| Compound | Symmetry | experiment | Theory | Bulk modulus [GPa] |
|---|---|---|---|---|
| V2W2O9 | #167 | - | DFT (r2SCAN) | 202 |
| CaMgV2O4 | R-3m | - | r2SCAN+U | 159 |
| Cu4GeSi3O12 | #25 | - | r2SCAN+U+rVV10 | 64 |
| Lu12Mo4Fe18CoAl | #164 | - | DFT (r2SCAN) | 108 |
| α-Ti3SiC2 | - | bulk modulus = 185.6 GPa (polycrystal, 298 K, resonant ultrasound spectroscopy) | DFT (r2SCAN) | 194 |
| WIr | Pnma | - | DFT (r2SCAN) | 357 |
| Mn2WGa | Fm-3m | - | DFT (r2SCAN) | 150 |
| ordered Fe2Ge0.5Si0.5 | #156 | - | DFT (r2SCAN) | 163 |
| CoRhGe | #62 | - | DFT (r2SCAN) | 188 |
| HfFe3 | R-3m | - | DFT (r2SCAN) | 164 |
| Co2Ni6Cu2H5 | #166 | - | DFT (r2SCAN) | 198 |
| YPtBi | #216 | - | r2SCAN+D4 | 100 |
| Ba(O2)3 | #15 | - | DFT (r2SCAN) | 25 |
| Co3Si | #63 | - | DFT (r2SCAN) | 227 |
| CaPb3OSe3 | #123 | - | r2SCAN+rVV10 | 58 |
| NiMnAl2O6 | R3 | - | r2SCAN+U | 236 |
| Ir3InB2 | #189 | - | DFT (r2SCAN) | 266 |
| Mo2Re2H3 | #55 | - | DFT (r2SCAN) | 319 |
| MnCo4InAl2 | #139 | - | DFT (r2SCAN) | 148 |
| Sb2Se2S | #166 | - | r2SCAN+D4 | 33 |
| MgBeB4C4 | Cm | - | r2SCAN+rVV10 | 165 |
| Ni3Mo5N8 | P63/mmc | - | DFT (r2SCAN) | 301 |
| NaLa2Sb3O11 | #201 | - | DFT (r2SCAN) | 125 |
| Li6Cu5AuAs2OCl2 | #123 | - | DFT (r2SCAN) | 52 |